Computed values

* Ti substituting for Si close to the interface of SiO$_{2}$ with the polar 4H-SiC surfaces, 1.3 Å from the SiO$_{2}$/4H-SiC(000$\bar{1}$) interface (C face, interface 2), on the SiC side, site bonded to 4 C: TASK (remark: one site in one model) effective correlation energy U (charge 0) 3.11 eV
* Si, S-O pair (S$_{Si}$–O$_{i}$), lowest-energy configuration for each charge state: DD-r2SCAN lowest principal value of the elastic dipole (positive if it expands the crystal) (charge +1, Fermi level at the valence band top) -0.5 eV, middle principal value of the elastic dipole (positive if it expands the crystal) (charge +1, Fermi level at the valence band top) 6.8 eV, highest principal value of the elastic dipole (positive if it expands the crystal) (charge +1, Fermi level at the valence band top) 17.8 eV